Na2HI (#129) | r2SCAN shifted to the HSE06 gap | long-wavelength index of refraction 1.79 | electronic part of the relative permittivity (εel) 3.22 | n(589 nm) 1.84 | long-wavelength birefringence 0.003 | Δn at 589 nm 0.005 | Abbe number 23